Q: What does r2SCAN+rVV10 with HSE06 band edges give for a hexagonal Pd₂Si (10-10) contact to orthorhombic Rb₂PtS₂ (011) (remark: this method failed a lab check: a barrier's change between two metals on one substrate)?
A: The n-type barrier height is 0.887 eV and the p-type barrier height is 1.52 eV.

Task: estimate the r2SCAN+rVV10 with HSE06 band edges result for a tetragonal SrGa₄ (112) contact to orthorhombic RuSb₂ (010) (remark: this method failed a lab check: a barrier's change between two metals on one substrate).
Answer: n-type barrier height -0.0549 eV and p-type barrier height 0.577 eV

Task: estimate the r2SCAN+rVV10 with HSE06 band edges result for Sn (100)/YF₃ (010) (β-YF3 type).
Answer: n-type barrier height 3.77 eV

Q: What does r2SCAN+rVV10 with HSE06 band edges give for a L21 Co₂MnGe (100) contact to tetragonal PrOCl (001) (remark: this method failed a lab check: a barrier's change between two metals on one substrate; 4f levels left out)?
A: The n-type barrier height is 1.81 eV and the p-type barrier height is 4.09 eV.